DFT results

PdCl2, neutral V_Cl in a sheet, supercell of 36 atoms by HSE => ionization energy 6.91 eV